Computed values

GW (G0W0 from HSE06) predicts that In$_{2}$N$_{4}$ZnZr (I$\bar{4}$, #82) (fixed ZnSc$_{2}$ZrN$_{4}$ cell) has a computed band gap of 2.72 eV. r2SCAN-L gives Heusler InMgPd$_{2}$ a computed band gap of 0.00 eV. mBJ gives 3R-copper aluminum dioxide a computed band gap of 2.16 eV. DFT-HSE06 gives RhTi$_{2}$Zn (Fm$\bar{3}$m, #225) (fixed Sc$_{2}$RhZn cell) a computed band gap of 0.00 eV. LAK predicts that FGaLi$_{2}$O$_{2}$ (P$\bar{3}$m1, #164) (fixed Li$_{2}$AlO$_{2}$F cell) has a computed band gap of 6.25 eV. HISS+SOC predicts that CdHg3ZnSe5 (R3m) has a computed band gap of 0.50 eV. PBEsol+DMFT predicts that rhombohedral perovskite CuLaO$_{3}$ (uniaxial strain ε = -1.2% along [11$\bar{2}$0]) has a computed band gap of 0.00 eV. In the lab, CuSbS2 (Pnma) at ambient pressure shows a band gap of 1.5 eV (approximate). DFT-PBEsol gives chalcostibite CuSbS2 (Pnma) (at 2 GPa) a computed band gap of 0.57 eV. DFT-HSE06 gives α-sodium ferrite (R$\bar{3}$m, #166) (remark: not the ground state) a computed band gap of 2.77 eV. When unstrained FeSi2 (Cmce) is measured, the band gap is 0.87 eV (direct, optical absorption). DFT-PBEsol gives α-iron disilicide (+2% uniaxial deformation along [001], cell otherwise fixed) a computed band gap of 0.00 eV. DFT-PBEsol gives In2SnI4 (C2/m) (remark: doubtful: the cell's symmetry or starting geometry may have kept it from a lower structure) a computed band gap of 1.30 eV. revM11 predicts that ScGaCu2O4 (P-6m2) (2 + 2 superlattice) has a computed band gap of 8.56 eV. r2SCAN0 gives Mg$_{5}$O$_{6}$Zn (P4/mmm, #123) a computed band gap of 5.93 eV. PBEsol+DMFT gives Ba4Mn4Sn3Ge (I4mm) (remark: not the ground state) a computed band gap of 0.00 eV. DFT-HSE06 gives AsLa$_{6}$P$_{3}$Se$_{2}$ (C2, #5) ((100) biaxial strain, ε = +2.4%) a computed band gap of 0.00 eV. GW (G0W0 from r2SCAN) gives Al$_{2}$MnTe$_{4}$ (I$\bar{4}$2m, #121) a computed band gap of 2.43 eV.